[DFT (r2SCAN)] orthorhombic ZrNiGe(100) slab [No. 62], no spin: surface energy σ = 2.28 J m⁻²